DFT results

r2SCAN run on monoclinic Tl2Cu2ZrS4 [C2/m], neutral S-on-Cu antisite defect (S_Cu), 27-atom supercell, elemental reference states finished: formation energy = 1.58 eV
LDA run on GaAlBi2 [R3m], neutral Ga vacancy, 28-atom cell, from the pure elements (remark: doubtful: it includes the strain energy of another functional's geometry) finished: formation energy = 1.51 eV
r2SCAN+D4 run on monoclinic In6GaNAs6 [Cm], neutral In-on-As antisite defect (In_As) (site 3 of 6), 42-atom supercell, elemental reference states finished: formation energy = 2.35 eV
r2SCAN run on trigonal ScGa4AlN6 [P3m1], neutral Sc-on-Ga antisite defect (Sc_Ga) (site 1 of 4), 36-atom supercell, elemental reference states finished: formation energy = -2.15 eV